{"formula": "h-BN", "sg": "P63/mmc", "case": "B on N's site next to Be on B's site, at the measured lattice, charge 0, spin 1/2, about Cs symmetry, nucleus: B with 2 N at 1.41 to 1.47 Å and 1 B at 1.59 Å, 1.59 Å from the atom with the most spin, mean of 2 alike", "xc": "DD-PBE0 on HSE06 geometries", "isotropic ¹¹B hyperfine coupling constant [MHz]": -22.7, "A_dip(¹¹B) (A∥ = A_iso + 2A_dip) [MHz]": 3.39, "CQ(¹¹B) [MHz]": 4.09, "Voronoi atomic spin population ρ [electrons]": 0.058}